{"compound": "VRu3", "space_group": "P-3m1", "method": "r2SCAN meta-GGA", "average volume per atom [A^3/atom]": 13.6}
{"compound": "Ca2Pd", "space_group": "P-62m", "method": "r2SCAN meta-GGA", "formation energy [eV atom⁻¹]": -0.51}
{"compound": "Zn2VReO8", "space_group": "C2", "method": "r2SCAN meta-GGA", "average volume per atom [A^3/atom]": 20.2}
{"compound": "Mg-Pt-Ga compound Mg2PtGa", "space_group": "Fm-3m", "method": "r2SCAN meta-GGA", "formation energy [eV atom⁻¹]": -0.52}
{"compound": "Hf8Zr8C12F9", "space_group": "P-3m1", "method": "r2SCAN meta-GGA", "average volume per atom [A^3/atom]": 12.9}
{"compound": "Ir3Te2Se6 (10-11) surface", "space_group": "R-3", "method": "r2SCAN meta-GGA", "remark": "on the Se side of (10−11), next to Ir", "activation barrier E_a for CH4(ads) dissociation calculated with the r2SCAN functional [eV]": 0.81}
{"compound": "molybdenum oxide (Mo3O8)", "space_group": "P21/m", "method": "r²SCAN+U", "density [g cm⁻³]": 4.51, "decomposition energy (negative if stable) [meV atom⁻¹]": 45}
{"compound": "lithium tellurate (Li2TeO4)", "space_group": "P21/c", "method": "r²SCAN+rVV10", "m*_DOS,e [mₑ]": 0.70, "valence-band DOS effective mass [mₑ]": 2.40, "smallest vertical gap to the next band up among states near the conduction band edge [eV]": 3.31, "m*_e along the lightest axis [mₑ]": 0.65, "electron effective mass in the heaviest direction [mₑ]": 0.80, "abs(E_c↑ − E_c↓) [eV]": 0.00}